First-principles data

gas-phase dissociative ionization e⁻ + SiMe3(CH2Ph) → SiMe2(CH2Ph)⁺ (rearranged) + CH3 + 2 e⁻
functional: B2GP-PLYP-D3(BJ)//ωB97X-D3(BJ)
remark: not checked against measurements
thermochemical reaction threshold ΔE(0 K): 9.62 eV

Ti,C-codoped wurtzite Al0.75Sc0.25N with 8.33% of the cation sites occupied by Ti and 8.33% of the anion sites by C, stress-free, one quasi-random Al32Sc12Ti4C4N44 cell, single domain
functional: PBEsol
remark: not checked against measurements
elastic constant C11: 300 GPa
elastic constant C12: 154 GPa
elastic constant C13: 131 GPa
elastic constant C33: 193 GPa
elastic constant C44: 101 GPa

isolated neutral B–Tl atom pair, lowest electronic state found, head-on collision, by centre-of-mass energy
functional: scalar-relativistic ωB97M-V
remark: not checked against measurements; lacks spin-orbit coupling, which matters here
internuclear separation at closest approach for E = 1 eV: 1.714 Å
internuclear separation at closest approach for E = 3 eV: 1.590 Å
internuclear separation at closest approach for E = 10 eV: 1.375 Å
internuclear separation at closest approach for E = 30 eV: 1.132 Å
internuclear separation at closest approach for E = 100 eV: 0.865 Å

Σ83 (119)[1-10] symmetric tilt grain boundary in rock-salt MgO
functional: r2SCAN
remark: from thin grains and few k-points, so it can be tenths of an eV off; the two grains' band edges are offset, which narrows the gap
highest occupied eigenvalue relative to the bulk VBM: 0.50 eV
lowest empty level relative to the bulk CBM: -1.40 eV

otherwise H-covered Si(001)-2×1, with its top three layers of Ge, reaction Cl* + H* → HCl(g) (recombinative desorption) at the two atoms of one dimer (Ge-Cl and Ge-H), 2.36 nm² cell
functional: rev-vdW-DF2//r2SCAN+rVV10
remark: r2SCAN+rVV10 missed its lab check on barriers
barrier height: 1.51 eV
activation energy of the reverse reaction starting from the adsorbed products: 0.07 eV
overall energy barrier including desorption (largest rise from any state to a later one): 1.70 eV

bare amorphous InGaZnO4, Xe atom (bonded to Zn of the surface) of reacted XeF2 (split into Xe (on Zn) and 2 × F (on Ga)), coverage 0.86 per nm²
functional: HSE06 ΔSCF on r2SCAN+rVV10 geometries
remark: not checked against measurements; one small patch, and a learned potential made the glass; other products may be lower
xenon 3d5/2 core-electron binding energy shift (ΔCEBE) from Xe bonded to 2 F in gaseous XeF2: -3.11 eV

amorphous In-Ga-Zn oxide (In:Ga:Zn = 2:2:1), O atom (bonded to 1 In, 1 Ga and 1 Zn at 1.86 to 2.14 Å), defect-free, quenched sample 2
functional: HSE06 on r2SCAN geometries
remark: such values missed their lab check; a learned potential made the glass
¹⁷O NMR quadrupolar coupling parameter C_Q: 4.82 MHz

one Mg atom on free-standing graphene with a six-atom hole (one ring) whose 6 rim atoms each carry one H, at the transition state for passing through
functional: r2SCAN+rVV10
magnitude of z relative to the sheet midplane: 0.11 Å
q_Bader(Mg): 1.54 e
Hirshfeld magnetic moment of Mg: 0.04 μB
total magnetic moment: 0 μB
minimum Mg–C distance: 2.07 Å
deformation energy of the sheet: 3.00 eV

elementary step *Cp → *cyclo[CCHCHCHCH] + *H on the Co/Si termination of CoSi2(110)
functional: optB88-vdW//rev-vdW-DF2
remark: the same calculation in rev-vdW-DF2 missed its lab check
forward activation barrier from the adsorbed reactant: 1.30 eV

amorphous In-Ga-Zn-O (In:Ga:Zn = 5:1:6), H atom (neighbours Zn at 1.66 Å (which has 3 O), Zn at 1.72 Å (3 O); nearest O at 2.71 and 2.72 Å) at interstitial H (charge -1; as H on metal; nearest metals Zn at 1.7 Å, Zn at 1.7 Å, Ga at 2.8 Å, Zn at 3.0 Å and In at 3.1 Å)
functional: HSE06 on r2SCAN geometries
remark: such values missed their lab check, which had only other elements; a learned potential made the glass; usually not the lowest form at this charge
²H quadrupolar coupling constant (C_Q): 0.061 MHz
asymmetry parameter of the nuclear quadrupole interaction: 0.39

β-Ga2O3 (C2/m), diffusion of interstitial Br, path: the lowest for long-range travel along one line, charge +1
functional: r2SCAN
remark: not checked against measurements
E_m(ΔV/V_0 = -1.5%, hydrostatic strain): 0.076 eV
E_m(ΔV/V_0 = +1.5%, hydrostatic strain): 0.158 eV
E_m at +2% biaxial (001) in-plane strain: 0.162 eV
diffusion barrier under uniaxial [100] loading, strain -1%: 0.188 eV
diffusion barrier under uniaxial [100] loading, strain +1%: 0.046 eV

diffusion of the Ti vacancy along the coincidence interface of C54 TiSi2(001) with bcc Ta(110), matched at 6:15 surface cells, rotated by 10.7°, Ta strained by 1.6% and 0.2%, with a the shortest axis and c the longest
functional: RPBE
remark: the same calculation in r2SCAN missed its lab check; an idealized interface; may depend on the cell's width
energy barrier to migration along [110]: 2.32 eV
in-plane hopping barrier perpendicular to [110]: 2.32 eV
excess migration barrier over bulk for the easiest direction: -1.25 eV
migration barrier in the easiest direction minus the bulk's, plus the segregation energy: -3.42 eV

reaction Al(CH3CH(CH2)CH3)3* → Al(CH3CH(CH2)CH3)2* + CH3CH(CH2)CH3* on Al/Ni-terminated NiAl(110) precovered with 12.2 Al per nm², 1.64 nm² cell
functional: harmonic transition-state theory on RPBE//rev-vdW-DF2
remark: may be too fast, as any rise to the separated fragments isn't counted; the reactant is unbound in this method, so this means little
200 °C forward rate constant, log10(k/s⁻¹): 12.5
300 °C forward rate constant, log10(k/s⁻¹): 12.6
400 °C forward rate constant, log10(k/s⁻¹): 12.6

isolated neutral Zn–Re atom pair, lowest electronic state found, spin-unrestricted
functional: scalar-relativistic r2SCAN
N↑ − N↓ at 0.8 Å separation: 1
N↑ − N↓ at 0.9 Å separation: 1
N↑ − N↓ at 1 Å separation: 1
N↑ − N↓ at 1.1 Å separation: 1
N↑ − N↓ at 1.2 Å separation: 1
N↑ − N↓ at 1.3 Å separation: 1

CHCCCH_ads → 2 CHC_ads on IrSi(011) (Si-term., b < a < c)
functional: rev-vdW-DF2
remark: not checked against measurements
reaction energy at infinite separation of the adsorbed species: 0.58 eV

Zr2PdSb3 (P-4m2), r2SCAN structure
functional: LAK + Boltzmann transport with a constant mean free path
remark: not checked against measurements
three-axis-averaged transverse orbital Δρ/ρ(0) at Bℓ = 100 T nm (ℓ the mean free path): 3.3 %
three-axis-averaged transverse orbital Δρ/ρ(0) at Bℓ = 1000 T nm (ℓ the mean free path): 86 %
orbital contribution to the longitudinal magnetoresistance at Bλ = 100 T nm, averaged over x, y and z: 1.4 %
orbital contribution to the longitudinal magnetoresistance at Bλ = 1000 T nm, averaged over x, y and z: 12 %